DFT results

isolated platinum adatom on an unsupported 2H-MoS2 monolayer; rev-vdW-DF2; lowest-energy charge state for a mid-gap Fermi level: 0.00 e
substitutional defect Ag_W in an unsupported 2H-WSe2 sheet one monolayer thick; dielectric-dependent range-separated hybrid r2SCAN (remark: a charge is only barely stable); lowest-energy charge state for a mid-gap Fermi level: 0.00 e; highest accessible stable charge state q: 1 e; lowest accessible stable charge state q: -2 e
substitutional defect Ta_W in an unsupported 2H-WS2 sheet one monolayer thick; DFT-HSE06; lowest-energy charge state for a mid-gap Fermi level: -1 e; highest accessible stable charge state q: 0.00 e; lowest accessible stable charge state q: -1 e